According to r²SCAN, a (105) slab of Ag₃Sc₄Zn₃ [No. 123] has an E_vac − EF of 3.9 eV. According to r²SCAN, Ti4WC4N [R-3m] has a volume per atom of 10 Å3/atom. According to r²SCAN, a (001) slab of GeMnSr [No. 129] has an Ead (intact CH₄, r2SCAN) of -0.10 eV. At the r2SCAN+rVV10 level, ordered Ta₀.₅Nb₀.₅O₂F [No. 62] shows a magnetization M of 0.0 μB/atom. According to r²SCAN, D019 Co₃W has a maximum local magnetic moment of 1.13 μ_B, a μ0M of 0.00 T, an absolute spin polarisation at the Fermi level of 0.00 % and an energy of the lowest non-ferromagnetic order relative to the ferromagnetic state of -23.7 meV per magnetic atom. According to HSE06, CdSe [No. 152] has a theoretical minimum direct band gap of 1.40 eV and a theoretical energy gap including spin-orbit interaction of 1.21 eV. In experiments on CdSe (phase not stated), the band gap is 1.8 eV (300 K, direct; wurtzite or zinc blende not distinguished). In experiments on CdSe (α, P63mc), the band gap is 1.74 eV (298 K). At the r2SCAN with spin-orbit coupling level, Ag₁₅Al₁₆BiS₂₄Te₈ [No. 1] shows a r2SCAN spin splitting at the conduction band minimum of 6 meV, a r²SCAN linear spin-splitting constant α_CBM of 0.30 eV Å, a Rashba character of the spin texture around the conduction band minimum in r²SCAN of 88 %, a r²SCAN single-axis weight of the spin polarisation at the bottom of the conduction band of 82 %, an overall single-axis fraction of the CBM spin texture (r2SCAN) of 82 % and a valley splitting Δv of the valence band edge at the r²SCAN level of 0.000 meV. According to r²SCAN, BiLiSr₄Te₃ [No. 59] has a volume per atom of 35 Å3/atom.